Calculated properties

compound; symmetry; case; method; remark; result
Hf5Fe2Au; I4/mcm; neutral missing Hf atom (14-fold site), 32-atom supercell; r2SCAN-L; -; DOS near E_F (about ±0.4 eV) 0.865 states/eV per atom
Ta2Ge; I4/mcm; -; GGA-PBEsol; -; DOS near E_F (about ±0.4 eV) 0.598 states/eV per atom
Pd5AuIn2; I4/mmm; -; MGGAC; doubtful; DOS near E_F (about ±0.4 eV) 0.408 states/eV per atom
TaTi4C5; I4/m; F incorporated on the C sublattice (next to 2 Ta and 4 Ti), 1/15 substitution; r2SCAN+SOC; -; DOS near E_F (about ±0.4 eV) 0.241 states/eV per atom
Sc4IrNiCu2; R-3m; Pt substituting for Ni, 1 in 4; HSE; -; DOS near E_F (about ±0.4 eV) 0.518 states/eV per atom
TiNb2Mo4Al; R-3m; Re incorporated on the Mo sublattice (14-fold site), 1/16 substitution; HSE; -; DOS near E_F (about ±0.4 eV) 0.727 states/eV per atom
gamma′-Cu3Al; -; Ni incorporated on the Cu sublattice (site 2 of 2), 1/24 substitution; GGA-PBEsol; -; DOS near E_F (about ±0.4 eV) 0.317 states/eV per atom
Ta5NbN3; R3; neutral missing Nb atom, 36-atom supercell; HSE; -; DOS near E_F (about ±0.4 eV) 0.328 states/eV per atom
Mn4Fe3RuNi4Ga4; P-43m; -; r²SCAN; -; "DOS near E_F (about ±0.4 eV) 0.583 states/eV per atom; spin polarisation in the vicinity of the Fermi level 52.56 %; maximum site-projected spin moment 3.249 Bohr magnetons; orbital moment of the most magnetic element 0.021 Bohr magnetons; ΔE_mix vs. F-43m MnRuNiGa and F-43m MnFeNiGa -1.401 meV/atom"
La2SbTe3; P4/nmm; -; r2SCAN-L; -; DOS near E_F (about ±0.4 eV) 0.187 states/eV per atom
Ac2CoCuO6; C2/m; -; GGA-PBEsol; -; "DOS near E_F (about ±0.4 eV) 0.586 states/eV per atom; spin polarisation in the vicinity of the Fermi level -62.23 %; maximum site-projected spin moment 1.038 Bohr magnetons"
Nb5Ru6Pt; Immm; -; DFT-LDA; -; DOS near E_F (about ±0.4 eV) 0.782 states/eV per atom
Ca6AuAg; I4/mmm; neutral H interstitial, 32-atom supercell; DFT-LDA; -; DOS near E_F (about ±0.4 eV) 0.854 states/eV per atom
RhNi3Al4; P4/mmm; Mn incorporated on the Ni sublattice (site 1 of 2), 1/12 substitution; N12; -; DOS near E_F (about ±0.4 eV) 0.476 states/eV per atom
B20 PdAl; -; Mg incorporated on the Pd sublattice, 1/16 substitution; GGA-PBEsol; -; DOS near E_F (about ±0.4 eV) 0.180 states/eV per atom
HfNb2TiO8; Imm2; -; HISS; -; DOS near E_F (about ±0.4 eV) 0.293 states/eV per atom